First-principles data

## amorphous InGaZnO4 of low density (5.53 g/cm³), O atom (bonded to 1 Ga and 3 Zn at 1.86 to 2.16 Å), defect-free, quenched sample 5
r²SCAN results
remark: such values missed their lab check; a learned potential made the glass
NQCC C_Q for ¹⁷O: 3.80 MHz
EFG tensor asymmetry: 0.87